Simulation summary

With transition-state theory on optB88-vdW//r2SCAN+rVV10 (no better than guessing on published processes), we obtain for the initial uptake of Mo(CO)6 after the inhibitor trimethylamine (100 Pa; a full layer wherever it stays) on bare W(110) versus amorphous Si3N4 with 4.3 NH2 and 4.3 NH per nm² (precursor at 10 Pa) (remark: r2SCAN+rVV10 missed its lab check on sticking probabilities; first steps on ideal surfaces, not a film's selectivity; one patch of a glass that a learned potential made; the slab has a lower form; this approach missed its lab check on selectivity; uptake on W(110) is rough) a log10[uptake rate on W(110) / uptake rate on Si₃N₄] at 150 °C of -0.7, a log10[uptake rate on W(110) / uptake rate on Si₃N₄] at 250 °C of -1.0 and a log10[uptake rate on W(110) / uptake rate on Si₃N₄] at 350 °C of -1.1.